Simulation summary

| crystal | functional | E_g,dir − E_g (HSE06+SOC) [eV] | SOC-induced band gap narrowing (HSE06) [eV] |
|---|---|---|---|
| cubic indium germanate | HSE06 with spin-orbit coupling | 0.00 | 0.00 |